r2SCAN+rVV10 predicts that ZnO(0001)A [P6_3mc] deposited on Ag2SiS3(10-1) [P2_1/c] has a work of separation of 0.728 J/m², a shortest distance across of 1.63 Å and an interface dipole of -0.568 eV.